At the r2SCAN+rVV10 level, cubic germanium(110) on top of hexagonal lithium peroxide (10-10) shows a work of separation of 0.272 J/m², a shortest distance across of 2.00 Å and an interface dipole of 1.77 eV.
According to r2SCAN+rVV10, bcc chromium(110) on top of cubic YZn(110) has a work of separation of 3.37 J/m², a shortest distance across of 2.58 Å and a contact potential of 1.12 eV.
At the r2SCAN+rVV10 level, CdSb-type zinc monoarsenide (001) on top of cubic silicon(100), lattice match 3 shows a work of separation of 1.29 J/m², a shortest distance across of 2.31 Å and an interface dipole of -0.336 eV.
According to r2SCAN+rVV10, cubic PdCu3(110) on top of cubic cobalt disilicide (110) has a work of separation of 3.52 J/m², a shortest distance across of 2.36 Å and a contact potential of -0.523 eV.
At the r2SCAN+rVV10 level, C15 YRh2(110) on top of cubic titanium nitride (100) shows a work of separation of 2.42 J/m², a shortest distance across of 2.07 Å and a contact potential of 1.36 eV.
At the r2SCAN+rVV10 level, orthorhombic GaO2H(100) on top of rhombohedral RbNdSe2(10-14) shows a work of separation of 0.621 J/m², a shortest distance across of 2.49 Å and an interface dipole of 0.528 eV.
At the r2SCAN+rVV10 level, Fd-3m TiW(111) [bcc (111)] on R-3m RbHoS2(10-14) (remark: this method failed a lab check: work of separation) shows a work of separation of 1.47 J/m².
According to r2SCAN+rVV10, R-3m RbErO2(10-14) on Cmcm Ta3N5(001) has a work of separation of 1.56 J/m², a shortest distance across of 1.96 Å and an interface dipole of -2.64 eV.